DFT results

- full-Heusler Ni₂HfSn: DFT (r2SCAN) bulk modulus B_0 170 GPa